According to optB88-vdW//r2SCAN+rVV10, the reaction [C6H6N]* + Ru(cymene)(chd) → [C6H6N]Ru(cymene)* + chd (Ru(cymene)(chd) = (1,3-cyclohexadiene)(p-cymene)ruthenium) at a full inhibitor layer of aniline (bound by aniline → C6H6N* + ½ H2; 1.9 per nm²), less one molecule per cell, on bare Ru(0001) (1.57 nm² cell) (remark: not checked against measurements; the separated products may be too high) has a reaction energy (from the separated reactants to the separated products) of -1.01 eV.

At the RPBE//rev-vdW-DF2 level, the surface reaction Ta(NH2)Br(ads) + H(ads) → Ta(NH2)(ads) + HBr(ads) on N-terminated ε-TaN(10-11) (remark: probably too high; no saddle, and the path may rise further) shows an energy of the proposed path's top above the separately adsorbed reactants of 3.30 eV.